Computed values

r²SCAN+rVV10 gives As1 Ti2 (Pnma, #62) (cell parameters taken from Ti$_{2}$P) a N(E) within ~0.4 eV of E$_{F}$ of 0.708 states/eV per atom.
PBEsol gives Ba2CdAs2 (Ibam) (on the lattice of Ba2MgAs2) a calculated minimum direct energy gap of 0.713 eV.
MACE-MPA-0 (machine-learned potential) predicts that AlGeSb (P-3m1) has an atomic volume of 28.3 A^3/atom.
HSE06 gives Sr2AuAsO6 (C2/m) a calculated bandgap of 3.26 eV.